DFT results

Sn3VO5 (P1)
functional: r2SCAN+U+rVV10
remark: the magnetic order is undecided
magnetic moment per atom: 0.00 Bohr magnetons per atom

AlZrMoS5 (No. 1)
functional: r2SCAN+rVV10
remark: the magnetic order is undecided
magnetic moment per atom: 0.01 Bohr magnetons per atom

Hf4VC3P2 (P-3m1)
functional: r2SCAN meta-GGA
magnetic moment per atom: 0.00 Bohr magnetons per atom

Ca2Nd2Cu3O8 (No. 139)
functional: r2SCANh
remark: 4f moments left out
magnetic moment per atom: 0.00 Bohr magnetons per atom

BaY3InSi2 (No. 107)
functional: r2SCAN meta-GGA
magnetic moment per atom: 0.00 Bohr magnetons per atom

AlCr2TiN4 (No. 123)
functional: r2SCAN meta-GGA
magnetic moment per atom: 0.00 Bohr magnetons per atom

MnCrO3 (P-1)
functional: r2SCAN+U
remark: the magnetic order is undecided
magnetic moment per atom: 0.00 Bohr magnetons per atom

Be4AlO4N (No. 166)
functional: r2SCANh
magnetic moment per atom: 0.00 Bohr magnetons per atom